Calculated properties

## Ga dangling bond with three N back-bonds plus an added O atom near the interface between SiO2 and the polar faces of GaN, in the GaN, 0.7 Å away from interface 1 with SiO2, gallium face (0001)
HISS results
remark: one site in one model; the site was built around H, so may be tight; a lower structure may be missing; the passivant also bonds to other atoms; not checked against measurements
binding energy with respect to atomic O (positive = exothermic binding), q = +1 → +1: 1.84 eV
binding energy with respect to atomic O (positive = exothermic binding), q = 0 → 0: 4.01 eV
binding energy with respect to atomic O (positive = exothermic binding), q = -1 → -1: 6.84 eV
Eb vs. free O atom (EF = EV of GaN, positive when bound): 1.84 eV
binding energy relative to an isolated O atom with the Fermi level at midgap of GaN (positive = bound): 3.00 eV
energy cost of removing the bound O as a free atom with EF at the conduction band edge of GaN: 6.48 eV

## Ga DB (N_3 back-bonds) with added O near the Al2SiO5/GaN(0001) interface, in the GaN, 0.8 Å away from interface 1 with Al2SiO5, gallium face (0001)
HISS results
remark: one site in one model; the site was built around H, so may be tight; a lower structure may be missing; the passivant also bonds to other atoms; not checked against measurements
binding energy with respect to atomic O (positive = exothermic binding), q = +1 → +1: 1.86 eV
Eb vs. free O atom (EF = EV of GaN, positive when bound): 1.86 eV